HSE06 hybrid DFT gives the point defect Ga_Zr in monoclinic ZrO2 (spin magnetic moments of 3 and 2 μB in charge states +2 and +1, respectively) (remark: the same atoms are lower as another defect; the host also self-traps holes; from an extrapolated curve; such barriers missed their lab check, and real ones can be far lower) a Marcus capture barrier (hole capture at charge +1) of 0.14 eV.